hybrid DFT (HSE06) predicts that NbNi4Ga [P-1] (remark: doubtful: it relaxed to a cell whose proportions differ from the given one's by over 8%) has a volume of 12.2 Å³/atom.

HSE12s+SOC predicts that CuAuZr2 [No. 25] has a calculated electronic band gap of 0.00 eV.

DFT-PBEsol gives FeMn2Ti3 [No. 123] (-3% biaxial strain in the (001) plane) a magnetic moment per atom of 0.00 μB per atom.

hybrid DFT (HSE06) predicts that chalcopyrite ZGP [No. 122] (+3.6% biaxial strain in the (001) plane) has a calculated electronic band gap of 1.61 eV. In experiments on unstrained ZnGeP2 (chalcopyrite, I-42d), the band gap is 2.2 eV (298 K).